* sillimanite (Al2SiO5), biaxially strained by +1.6% in the (100) plane: GGA-PBEsol me* 0.41 m₀
* cuprite Cu2O, +4.5% [001]/[110] shear strain: DFT-LDA me* 0.97 m₀; vs expt.: unstrained Cu2O (Pn-3m): electron mass 0.96 m_e
* ZrGeSi2O8 (C2/m): GGA-PBEsol me* 0.78 m₀
* BaCaTi2O6 (Amm2), biaxially strained by +2% in the (001) plane, cell otherwise fixed: TASK me* 1.00 m₀
* ordered Ga0.5Al0.5P (P3m1), uniaxial [0001] strain of +0.8%: r²SCAN me* 0.28 m₀
* In3Al3AsSb5 (Pmm2): GGA-PBEsol me* 0.04 m₀
* MnZnC2O6 (R-3): r²SCAN (remark: doubtful) me* 1.11 m₀
* Pb2HfSnO6 (Pmm2): GGA-PBE me* 0.43 m₀
* Al2BN3 (P63mc), at 12 GPa: GGA-PBEsol (remark: doubtful) me* 0.51 m₀
* TaNb2SbO10 (Pm): TPSS me* 0.72 m₀
* Zn4HfSiO8 (I-4): GGA-PBE me* 0.34 m₀
* SnSe2, sheet: PW91 me* 0.34 m₀
* delafossite CuScO2 (R-3m): SCAN me* 0.69 m₀
* GaAlO3 (R3c), biaxially strained by -1% in the (0001) plane: GGA-PBE me* 0.35 m₀
* ordered W0.5Mo0.5Te2 (P-6m2): PBE+rVV10L me* 0.45 m₀
* SiO2 (P6222), +1.5% uniaxial strain along [1-100], other dimensions held: r2SCAN+D3(BJ) me* 0.52 m₀; vs expt.: SiO2 (amorphous): electron mass 0.5 m_e (film, tunnelling effective mass, thermally grown thin oxide, Fowler-Nordheim tunnelling)